* distrontium silicate [Pnma]: r2SCAN meta-GGA energy of formation -3.25 eV per atom [expt.: formation enthalpy -2305 kJ/mol (orthorhombic, 298 K)]
* Mg₆Cd₂SeS₇ [P3m1]: r2SCAN meta-GGA energy of formation -1.41 eV per atom